{"formula": "hafnium silicide (Hf3Si)", "sg": "I4/mmm", "case": "(001) surface plane, outermost layer 2 Hf, subsurface HfSi", "xc": "r2SCAN meta-GGA", "work function [eV]": 4.65}
{"formula": "Sc-Ir-Zn compound Sc3Ir4Zn", "sg": "P4/mmm", "case": "(100) surface plane, outermost layer 4 Ir, subsurface Sc3Zn", "xc": "r2SCAN meta-GGA", "work function [eV]": 4.48}
{"formula": "Ca2PdAuAs2", "sg": "P-6m2", "case": "(10-10) surface, ending in half a plane of PdAs over 2 Ca", "xc": "r2SCAN meta-GGA", "work function [eV]": 4.01}
{"formula": "MgTiIrAl", "sg": "F-43m", "case": "(100) surface, ending in half a plane of TiAl over MgIr", "xc": "r2SCAN meta-GGA", "work function [eV]": 3.46}
{"formula": "Ni-Pt compound Ni2Pt", "sg": "C2/m", "case": "(100) surface plane, outermost layer a half-occupied layer of Ni, subsurface NiPt", "xc": "r2SCAN meta-GGA", "work function [eV]": 4.65}
{"formula": "BaAu2Sn2", "sg": "P4/nmm", "case": "(001) surface, ending in half a plane of Ba over Sn", "xc": "r2SCAN meta-GGA", "work function [eV]": 2.22}
{"formula": "Heusler ScCu2In (111) surface", "sg": "Fm-3m", "case": "outermost layer a half-occupied layer of Cu, subsurface Sc", "xc": "r2SCAN meta-GGA", "work function [eV]": 3.63}
{"formula": "silver gold fluoride (Ag3AuF12)", "sg": "P-1", "case": "(010) surface plane, outermost layer Ag2F2, subsurface 2 F", "xc": "r2SCAN meta-GGA", "remark": "The work function lies outside the usual range, so it may be wrong", "work function [eV]": 6.32}
{"formula": "dysprosium ruthenium boride (Dy2RuB6)", "sg": "Pbam", "case": "(010) surface plane, outermost layer B, subsurface B, B, DyB, Dy and Ru", "xc": "r2SCAN meta-GGA", "work function [eV]": 4.62}
{"formula": "Sr-Pd compound SrPd5", "sg": "P6/mmm", "case": "(10-11) surface plane, outermost layer Pd, subsurface Pd and Pd", "xc": "r2SCAN meta-GGA", "work function [eV]": 4.51}
{"formula": "Ca2Pt4Ge3Si", "sg": "P-4m2", "case": "(100) surface, ending in CaPt2GeSi over CaPt2Ge2", "xc": "r2SCAN meta-GGA", "work function [eV]": 4.10}
{"formula": "Ti2Co2Ir2GaAl (100) surface", "sg": "P-4m2", "case": "outermost layer TiCoIrGa, subsurface TiCoIrAl", "xc": "r2SCAN meta-GGA", "work function [eV]": 4.47}
{"formula": "strontium phosphide (SrP3)", "sg": "C2/m", "case": "(20-3) surface plane, outermost layer SrP5, subsurface SrP", "xc": "r2SCAN meta-GGA", "work function [eV]": 3.75}
{"formula": "Fe-Ni compound Fe5Ni3", "sg": "Cmmm", "case": "(110) surface plane, outermost layer 2 Fe, subsurface Ni", "xc": "r2SCAN meta-GGA", "work function [eV]": 3.92}
{"formula": "Laves phase U2Fe3Ge (10-11) surface", "case": "outermost layer a half-occupied layer of Ge, subsurface UFe", "xc": "r2SCAN meta-GGA", "work function [eV]": 3.01}
{"formula": "La-Tl compound La5Tl3", "sg": "I4/mcm", "case": "(110) surface plane, outermost layer 2 La, subsurface Tl", "xc": "r2SCAN meta-GGA", "work function [eV]": 2.91}
{"formula": "zinc manganese sulfide (ZnMn2S4)", "sg": "Fd-3m", "case": "(111) surface plane, outermost layer Mn, subsurface Zn", "xc": "r2SCAN meta-GGA", "work function [eV]": 3.19}
{"formula": "Ca-La-In compound CaLa5In3", "sg": "P-62m", "case": "(10-11) surface plane, outermost layer a half-occupied layer of LaIn, subsurface La and La", "xc": "r2SCAN meta-GGA", "work function [eV]": 2.97}
{"formula": "Ca-Ir-Zn compound CaIrZn3", "sg": "P4/nmm", "case": "(100) surface plane, outermost layer CaIrZn, subsurface 2 Zn", "xc": "r2SCAN meta-GGA", "work function [eV]": 3.69}
{"formula": "Mg2Au3Al", "sg": "Cmmm", "case": "(110) surface, ending in Au over Mg, Au and Al", "xc": "r2SCAN meta-GGA", "work function [eV]": 4.38}
{"formula": "Ba7TeSe5", "sg": "Cmcm", "case": "(001) surface, ending in Ba over Se, Ba and Se", "xc": "r²SCAN+rVV10", "work function [eV]": 2.30}
{"formula": "scandium zirconium titanium arsenide (ScZrTi2As2)", "sg": "I4mm", "case": "(103) surface plane, outermost layer As, subsurface Zr", "xc": "r2SCAN meta-GGA", "work function [eV]": 3.96}
{"formula": "keutschite (AgCu2AsS4)", "case": "(110) surface plane, outermost layer S, subsurface 2 Cu", "xc": "r2SCAN meta-GGA", "work function [eV]": 5.80}
{"formula": "chromium titanium telluride (Cr2TiTe4)", "sg": "C2/m", "case": "(001) surface plane, outermost layer a half-occupied layer of Cr, subsurface Te", "xc": "r²SCAN+rVV10", "work function [eV]": 4.56}
{"formula": "Ca-Mg-Zn compound Ca5MgZn2", "sg": "I4/mcm", "case": "(110) surface plane, outermost layer Ca4Zn2, subsurface Zn", "xc": "r2SCAN meta-GGA", "work function [eV]": 3.01}
{"formula": "palladium boride (Pd3B)", "sg": "Pnma", "case": "(100) surface plane, outermost layer Pd, subsurface B", "xc": "r2SCAN meta-GGA", "work function [eV]": 4.90}
{"formula": "Ba-Ir-Sn compound BaIrSn3", "sg": "I4mm", "case": "(101) surface plane, outermost layer Ba, subsurface Sn and Ir", "xc": "r2SCAN meta-GGA", "work function [eV]": 2.08}
{"formula": "Zr5Al3", "sg": "I4/mcm", "case": "(110) surface, ending in Zr2Al2 over 2 Zr", "xc": "r2SCAN meta-GGA", "work function [eV]": 4.13, "experiment": "Zr5Al3 (phase not stated): work function 3 eV (1550 K, approximate)"}
{"formula": "Y4CON2 (101) surface", "sg": "I4/mmm", "case": "outermost layer YN, subsurface YC", "xc": "r2SCAN meta-GGA", "work function [eV]": 2.99}
{"formula": "Mg8AgZn2", "sg": "C2/m", "case": "(51-1) surface, ending in Zn over 2 Mg", "xc": "r2SCAN meta-GGA", "work function [eV]": 3.75}
{"formula": "InAs2Se6", "sg": "C2/c", "case": "(001) surface, ending in AsSe over Se", "xc": "r²SCAN+rVV10", "work function [eV]": 5.56}
{"formula": "2H-silver nickelate (10-11) surface", "sg": "P6_3/mmc", "case": "outermost layer O, subsurface Ag (out of AgO), Ni, O (out of AgO) and O", "xc": "r2SCAN meta-GGA", "work function [eV]": 5.62}